Calculated properties

According to r2SCAN+rVV10, a surface O atom (bonded to 2 Ru, and to Mo of the adsorbate; 0.4 Å above the adsorbate-free surface's top heavy atom) beside reacted MoO2Cl2 (split into ClMoO2 (on O and Ru) and Cl (on Ru)) on 0.25 ML O(hcp)/Ru(0001)-(2×2) (θ = 0.99 nm⁻²) (remark: other products may be lower) has a min. O-Ru bond distance of 2.05 Å, an O-Ru bond length (max) of 2.20 Å and a d(O–Mo_ads) of 1.94 Å.